Calculated properties

r²SCAN run on NaFeSe2O8 [C2/m], F_O center (site 3 of 3), 1 in 24 finished: net spin moment of the cell = 14 μB, largest spin moment on one atom = 3.921 μB
AM05 run on PbO2 (lead dioxide) [Pnma] (remark: doubtful: it includes the strain energy of another functional's geometry) finished: formation energy = -0.7 eV per atom; vs expt.: PbO2 (plattnerite, P42/mnm): formation enthalpy -277.4 kJ/mol (298.15 K)
PBEsol run on CaCo2SiP [I4mm], neutral Co_Si center, 25-atom cell finished: density of states within about 0.4 eV of the Fermi level = 0.679 states/eV per atom
SevenNet-0 (machine-learned potential) run on Hf4NbN5 [I4/m], neutral V_N center (next to 5 Hf and 1 Nb), 30-atom cell, from the pure elements finished: formation energy = 2.6 eV
PET-OMAD-S (machine-learned potential) run on Cs4ZnCd3As4 [I-42m] finished: transverse speed of sound in a polycrystal = 1.560 km/s, elastic Debye temperature = 165.9 K
PBEsol run on InAlSe2 [Cc], As_Se center (site 2 of 2), 1 in 16 finished: lattice constant a = 9.742 Å, lattice constant b = 8.395 Å, lattice constant c = 6.482 Å, mean distance from the doped site to its 2 nearest neighbours = 2.430 Å, change in volume per atom = -2.102 %
optB88-vdW run on Ti6GaSi [P-6m2], neutral V_Ti center (site 2 of 2), 24-atom cell, from the pure elements (remark: doubtful: it includes the strain energy of another functional's geometry) finished: formation energy = 1.5 eV
PET-MAD-S 1.6 (machine-learned potential) run on Pt4CuAg3Bi8 [P-3m1] finished: bulk modulus = 72 GPa
r²SCAN run on chalcopyrite cadmium tin arsenide, Y_Cd center, 1 in 8 finished: substitution energy = -1.0 eV
HSE06 run on Au2Cu3In [P-62m] finished: theoretical band gap = 0.0 eV
HSEsol run on Zr3N [R-3c], (10-10) face, 8.1 Å film finished: theoretical band gap = 0.0 eV
vdW-DF3-opt1 run on cubic double perovskite Ba2YMoO6, La_Y center, 1 in 4 finished: density of states within about 0.4 eV of the Fermi level = 0.378 states/eV per atom
r2SCAN-L run on TaSiC2 [P-4m2] finished: density of states within about 0.4 eV of the Fermi level = 0.269 states/eV per atom
BEEF-vdW run on L21 MnIr2Ga, Cu_Mn center, 1 in 8 (remark: doubtful: it includes the strain energy of another functional's geometry) finished: substitution energy = 0.9 eV
GAM run on Nb3S5 [P1], Ta_Nb center (site 3 of 6), 1 in 12 finished: theoretical gap between filled and empty levels = 0.000 eV
HSE06 run on Fe-langasite Ba3Fe3Si2TaO14, neutral V_Si center, 46-atom cell (remark: not the ground state; doubtful: the result may owe much to the strain of another method's geometry) finished: theoretical widest gap near the Fermi level = 2.197 eV, theoretical gap between filled and empty levels = 2.197 eV